Computed values

Within PBEsol, perovskite (SrTiO₃)_4 containing 1 substitutional Ba at Sr positions (stress-free, space group Pm, pseudocubic axes a ≤ b ≤ c) (remark: the same calculation in PBEsol on the r2SCAN+rVV10 structure missed its lab check; a lower form of the perovskite cell exists) is found to have an ion-clamped dielectric constant in the a direction of 6.25, an ε∞ (E ∥ b) of 6.10 and an ε∞ (E ∥ c) of 6.10.
Within PBEsol on r2SCAN+rVV10 geometries, SrTiO₃ in the perovskite structure with 1 Na and 1 F substituting for Sr and O, respectively, per 8 f.u. (lowest-energy config. found, stress = 0, SG Cm, pseudocubic a ≤ b ≤ c) (remark: this method missed its lab check) is found to have an ion-clamped dielectric constant in the a direction of 6.01, an ε∞ (E ∥ b) of 6.01 and an ε∞ (E ∥ c) of 5.77.
Within PBEsol on r2SCAN+rVV10 geometries, CaTiO₃ (perovskite, 8 f.u.) with La-for-Ca substitution (×2) and Ca vacancy (×1) (lowest arrangement found, stress-free, space group Pmm2, pseudocubic axes a ≤ b ≤ c) (remark: this method missed its lab check) is found to have an ion-clamped dielectric constant in the a direction of 5.99, an ε∞ (E ∥ b) of 6.24 and an ε∞ (E ∥ c) of 5.82.
Within LDA, perovskite SrTiO3 with 1 Mg for Ti and 2 Nb for Ti in 8 formula units (lowest arrangement found, stress-free, space group P1, pseudocubic axes a ≤ b ≤ c) (remark: the same calculation in PBEsol on the r2SCAN+rVV10 structure missed its lab check) is found to have an ion-clamped dielectric constant in the a direction of 5.73, an ε∞ (E ∥ b) of 5.73 and an ε∞ (E ∥ c) of 5.65.
anatase TiO2 ((112) film at -3% biaxial strain, space group C2/c, the ideal anatase cell's axes a ≤ b) was studied in LDA (remark: the same calculation in PBEsol on the r2SCAN+rVV10 structure missed its lab check), where its ion-clamped dielectric constant in the a direction equals 6.92, its ε∞ (E ∥ b) equals 6.92 and its ε∞ (E ∥ c) equals 6.29.
Within LDA, a Ruddlesden-Popper Sr₂TiO₄ supercell (4 f.u.) containing 1 La and 1 Na on the Sr sublattice (lowest arrangement found, stress-free, space group Cm, the ideal Ruddlesden-Popper cell's axes a ≤ b) (remark: the same calculation in PBEsol on the r2SCAN+rVV10 structure missed its lab check) is found to have an ion-clamped dielectric constant in the a direction of 5.15, an ε∞ (E ∥ b) of 5.15 and an ε∞ (E ∥ c) of 4.78.
Within PBEsol on r2SCAN+rVV10 geometries, Ruddlesden-Popper Ca3Zr2O7 ((001) film at 0% biaxial strain, space group Cmc21, the ideal Ruddlesden-Popper cell's axes a ≤ b) (remark: this method missed its lab check) is found to have an ion-clamped dielectric constant in the a direction of 4.40, an ε∞ (E ∥ b) of 4.40 and an ε∞ (E ∥ c) of 4.29.
Within PBEsol on r2SCAN+rVV10 geometries, Al/F co-substituted anatase TiO₂ with 2 Al on the Ti sublattice and 2 F on the O sublattice per 8 f.u. (lowest-energy configuration found, zero stress, space group P2221, axes of the ideal anatase cell with a ≤ b) (remark: this method missed its lab check) is found to have an ion-clamped dielectric constant in the a direction of 5.72, an ε∞ (E ∥ b) of 5.72 and an ε∞ (E ∥ c) of 4.74.
Within PBEsol on r2SCAN+rVV10 geometries, rutile TiO2 with 1 Al for Ti and 1 Ta for Ti in 8 formula units (lowest arrangement found, (110) film clamped to the lattice of RuO2, space group Cm, the ideal rutile cell's axes a ≤ b) (remark: this method missed its lab check; for one orientation of the dopants) is found to have an ion-clamped dielectric constant in the a direction of 6.57, an ε∞ (E ∥ b) of 6.57 and an ε∞ (E ∥ c) of 7.35.
a (101)-oriented TiO₂/ZrO₂ superlattice in the rutile structure (alternating blocks of 2 and 1 cation layers, unstressed cell, P21/c, crystallographic axes of ideal rutile) was studied in PBEsol on r2SCAN+rVV10 geometries (remark: this method missed its lab check; the rutile cell can't hold a distortion that may lower it), where its ion-clamped dielectric constant in the a direction equals 6.26, its ε∞ (E ∥ b) equals 6.47 and its ε∞ (E ∥ c) equals 7.28.
Within PBEsol on r2SCAN+rVV10 geometries, TiO₂ (rutile) ((001)-oriented film, pseudomorphic on RhO₂, P42/mnm symmetry, axes of the ideal rutile cell with a ≤ b) (remark: this method missed its lab check) is found to have an ion-clamped dielectric constant in the a direction of 7.65, an ε∞ (E ∥ b) of 7.65 and an ε∞ (E ∥ c) of 8.68.
anatase TiO2 with 1 B for Ti and 1 Ta for Ti in 8 formula units (lowest arrangement found, stress-free, space group P1, the ideal anatase cell's axes a ≤ b) was studied in PBEsol on r2SCAN+rVV10 geometries (remark: this method missed its lab check), where its ion-clamped dielectric constant in the a direction equals 5.82, its ε∞ (E ∥ b) equals 6.17 and its ε∞ (E ∥ c) equals 5.61.
Within LDA, Ruddlesden-Popper Sr2TiO4 ((001) film at +0.5% biaxial strain, space group I4/mmm, the ideal Ruddlesden-Popper cell's axes a ≤ b) (remark: the same calculation in PBEsol on the r2SCAN+rVV10 structure missed its lab check) is found to have an ion-clamped dielectric constant in the a direction of 5.13, an ε∞ (E ∥ b) of 5.13 and an ε∞ (E ∥ c) of 4.85.
rutile TiO₂ with 1 Ti replaced by Al and 1 by Ta in a supercell of 8 formula units (lowest-energy configuration found, relaxed to zero stress, space group Cm, parent rutile axes with a ≤ b) was studied in LDA (remark: the same calculation in PBEsol on the r2SCAN+rVV10 structure missed its lab check), where its ion-clamped dielectric constant in the a direction equals 6.57, its ε∞ (E ∥ b) equals 6.57 and its ε∞ (E ∥ c) equals 7.57.
SrHfO₃ perovskite (coherent (001) layer, biaxial misfit strain um = +1%, Pnma phase, pseudo-cubic axes ordered a ≤ b) was studied in LDA (remark: the same calculation in PBEsol on the r2SCAN+rVV10 structure missed its lab check), where its ion-clamped dielectric constant in the a direction equals 4.48, its ε∞ (E ∥ b) equals 4.48 and its ε∞ (E ∥ c) equals 4.43.
anatase-structured TiO₂–HfO₂ ordered as a (100) superlattice (1 and 1 cation planes in turn, stress-free, space group P21/m, the ideal anatase cell's axes) was studied in LDA (remark: the same calculation in PBEsol on the r2SCAN+rVV10 structure missed its lab check), where its ion-clamped dielectric constant in the a direction equals 5.27, its ε∞ (E ∥ b) equals 5.33 and its ε∞ (E ∥ c) equals 4.94.
Within LDA, a (110)-oriented TiO₂/SiO₂ superlattice in the rutile structure (1 and 1 cation planes in turn, stress-free, space group Pmm2, the ideal rutile cell's axes a ≤ b) (remark: the same calculation in PBEsol on the r2SCAN+rVV10 structure missed its lab check) is found to have an ion-clamped dielectric constant in the a direction of 5.36, an ε∞ (E ∥ b) of 5.36 and an ε∞ (E ∥ c) of 6.22.
rutile-phase TiO₂ with 3 scandium substituted for titanium and 1 interstitial scandium for every 16 formula units (most stable configuration found, cell and ions fully relaxed, P1 symmetry, ideal rutile axes (a ≤ b)) was studied in PBEsol on r2SCAN+rVV10 geometries (remark: this method missed its lab check; the rutile cell can't hold a distortion that may lower it), where its ion-clamped dielectric constant in the a direction equals 5.93, its ε∞ (E ∥ b) equals 5.83 and its ε∞ (E ∥ c) equals 6.97.
perovskite (SrTiO₃)_4 containing 1 substitutional Ba at Sr positions ((001) film clamped to the lattice of LaNiO3, space group Cmm2, pseudocubic axes a ≤ b) was studied in PBEsol on r2SCAN+rVV10 geometries (remark: this method missed its lab check; for one orientation of the dopants), where its ion-clamped dielectric constant in the a direction equals 6.18, its ε∞ (E ∥ b) equals 6.12 and its ε∞ (E ∥ c) equals 5.33.
rocksalt-structured CaO (stress-free, space group Fm-3m, pseudocubic axes a ≤ b ≤ c) was studied in PBEsol (remark: the same calculation in PBEsol on the r2SCAN+rVV10 structure missed its lab check), where its ion-clamped dielectric constant in the a direction equals 3.86, its ε∞ (E ∥ b) equals 3.86 and its ε∞ (E ∥ c) equals 3.86.
oxygen-deficient Al-doped rutile TiO₂ (2 Ti-site Al and 1 O vacancy in 16 f.u.) (lowest arrangement found, (001) film at -1% biaxial strain, space group Fmm2, the ideal rutile cell's axes a ≤ b) was studied in PBEsol on r2SCAN+rVV10 geometries (remark: this method missed its lab check; the rutile cell can't hold a distortion that may lower it), where its ion-clamped dielectric constant in the a direction equals 6.31, its ε∞ (E ∥ b) equals 6.31 and its ε∞ (E ∥ c) equals 7.67.
the RP-type layered perovskite Ca₂TiO₄ (Pbca phase, (001) film at a biaxial misfit strain of 0%, ideal RP parent-cell axes with a ≤ b) was studied in PBEsol on r2SCAN+rVV10 geometries (remark: this method missed its lab check), where its ion-clamped dielectric constant in the a direction equals 5.15, its ε∞ (E ∥ b) equals 5.15 and its ε∞ (E ∥ c) equals 4.84.
anatase-phase TiO₂ in which 1 Y and 1 P replace Ti atoms in a cell of 8 formula units (lowest in energy of the configurations sampled, Cm structure relaxed to zero stress, undistorted anatase axes a ≤ b) was studied in PBEsol (remark: the same calculation in PBEsol on the r2SCAN+rVV10 structure missed its lab check; the anatase cell is partly reconstructed), where its ion-clamped dielectric constant in the a direction equals 5.96, its ε∞ (E ∥ b) equals 5.87 and its ε∞ (E ∥ c) equals 5.11.
GdScO₃ perovskite (P21/m phase, (001) film, biaxial strain of +1%, a ≤ b in pseudocubic notation) was studied in PBEsol on r2SCAN+rVV10 geometries (remark: this method missed its lab check), where its ion-clamped dielectric constant in the a direction equals 4.92, its ε∞ (E ∥ b) equals 4.67 and its ε∞ (E ∥ c) equals 4.93.
BaSnO₃ perovskite (epitaxial (111) film, +2% in-plane biaxial strain, R3̄c symmetry, axes apc ≤ bpc ≤ cpc) was studied in LDA (remark: the same calculation in PBEsol on the r2SCAN+rVV10 structure missed its lab check; functionals give different space groups), where its ion-clamped dielectric constant in the a direction equals 5.01, its ε∞ (E ∥ b) equals 5.01 and its ε∞ (E ∥ c) equals 5.05.
Within LDA, a rutile TiO₂ supercell (16 formula units) with 1 Te substituting for Ti (stress-free, space group Fmm2, the ideal rutile cell's axes a ≤ b) (remark: the same calculation in PBEsol on the r2SCAN+rVV10 structure missed its lab check) is found to have an ion-clamped dielectric constant in the a direction of 8.00, an ε∞ (E ∥ b) of 8.00 and an ε∞ (E ∥ c) of 9.68.
the RP-type layered perovskite Sr₃Ti₂O₇ ((001) epilayer, biaxial strain +1%, SG I4/mmm, ideal R-P axes, a ≤ b) was studied in LDA (remark: the same calculation in PBEsol on the r2SCAN+rVV10 structure missed its lab check; its symmetry isn't settled), where its ion-clamped dielectric constant in the a direction equals 5.52, its ε∞ (E ∥ b) equals 5.52 and its ε∞ (E ∥ c) equals 5.31.
SrTiO₃ perovskite (fully strained (110) epi film on SrMoO₃, SG P1, pc axes a ≤ b) was studied in PBEsol (remark: the same calculation in PBEsol on the r2SCAN+rVV10 structure missed its lab check), where its ion-clamped dielectric constant in the a direction equals 6.02, its ε∞ (E ∥ b) equals 5.98 and its ε∞ (E ∥ c) equals 5.87.
Within PBEsol, a (110)-oriented TiO₂/HfO₂ superlattice in the rutile structure (1/3 cation-plane stacking, zero stress, Pm symmetry, ideal rutile axes a ≤ b) (remark: the same calculation in PBEsol on the r2SCAN+rVV10 structure missed its lab check) is found to have an ion-clamped dielectric constant in the a direction of 4.91, an ε∞ (E ∥ b) of 4.91 and an ε∞ (E ∥ c) of 5.50.
the RP-type layered perovskite Ca₃Hf₂O₇ ((001) film at -2% biaxial strain, space group Cmc21, the ideal Ruddlesden-Popper cell's axes a ≤ b) was studied in PBEsol (remark: the same calculation in PBEsol on the r2SCAN+rVV10 structure missed its lab check), where its ion-clamped dielectric constant in the a direction equals 4.23, its ε∞ (E ∥ b) equals 4.23 and its ε∞ (E ∥ c) equals 4.18.
Within PBEsol on r2SCAN+rVV10 geometries, oxygen-deficient Ga-doped rutile TiO₂ (2 Ti-site Ga and 1 O vacancy in 8 f.u.) (lowest-energy configuration found, (110) film under -2% biaxial strain, space group Cm, ideal rutile axes with a ≤ b) (remark: this method missed its lab check; for one orientation of the dopants) is found to have an ion-clamped dielectric constant in the a direction of 5.94, an ε∞ (E ∥ b) of 5.94 and an ε∞ (E ∥ c) of 6.73.
Within PBEsol, the RP-type layered perovskite Sr₂HfO₄ ((001) epilayer, biaxial strain 0%, SG P42/ncm, ideal R-P axes, a ≤ b) (remark: the same calculation in PBEsol on the r2SCAN+rVV10 structure missed its lab check) is found to have an ion-clamped dielectric constant in the a direction of 4.09, an ε∞ (E ∥ b) of 4.09 and an ε∞ (E ∥ c) of 4.07.